When Ta2MoO6 (space group P42/mnm) is calculated with r²SCAN+U, the valence-band hole effective mass within the ab plane is 1.2 mₑ and the hole mass parallel to the c-axis is 9.2 mₑ.

We ran DFT-r2SCAN on Rb3AsO3S (space group P21/m) and found that its hole effective mass along b is 6.9 mₑ, its mh* (19° from a) is 20 mₑ and its hole effective mass at 19° from the normal to the ab plane is 44 mₑ.